Calculated properties

a 5-atom Au cluster on a free monolayer of MoS2, with one top S in 16 missing, lowest form found, unreacted with the surface; r²SCAN+rVV10 (remark: this method missed its lab check); energy per atom relative to the bulk metal: 1.02 eV; binding energy per atom against free atoms (positive if bound): 2.80 eV
a 3-atom Rh cluster on α-cristobalite SiO2(101) with 4.9 Si-CH3 per nm², lowest form found, unreacted with the surface; rev-vdW-DF2 (remark: the same calculation in r2SCAN+rVV10 missed its lab check; rests on an intact structure that is metastable against reacting with the surface); energy per atom relative to the bulk metal: 3.43 eV; binding energy per atom against free atoms (positive if bound): 2.68 eV